First-principles data

Calculations on Ba3GeO5 [P-43m] with PBEsol yield a lowest zone-center optical phonon frequency (negative if imaginary) of 52.38 cm-1.